Calculations on the (100) surface of GaCu2Y2 in No. 71 (film 8.2 angstroms in thickness) with BEEF-vdW yield a density of states within about 0.2 eV of the Fermi energy of 0.917 states/eV per atom.